crystal & space group & method & volume per atom [Å³ per atom] \\
\hline
ScZrF7 & Amm2 & r²SCAN & 16 \\